Computed values

Task: estimate the HSE06 result for the (100) surface of pentacalcium trialuminate (space group Cmc21, No. 36) (CaAl2O4 termination above 2 O, from the bulk band edges).
Answer: VBM depth below vacuum 7.6 eV

Task: estimate the r2SCAN+rVV10 result for the (10-110) surface of niobium disulphide (space group R-3m, No. 166) (a half-occupied layer of S termination above Nb).
Answer: electron work function 5.3 eV